First-principles data

compound; symmetry; method; remark; density of electronic states g(E) within roughly 0.2 eV on either side of the Fermi level [states/eV per atom]
Sn4SiGe3; R3m; r2SCAN+SOC; -; 0.091
Mg6AlSn; Amm2; HISS; doubtful: the k-mesh, or the interpolation on it, may be too coarse; 0.330
Hf3WN4; Cmmm; DFT (r2SCAN); -; 0.270
MoFe3Si2; P4/mmm; HISS; -; 0.253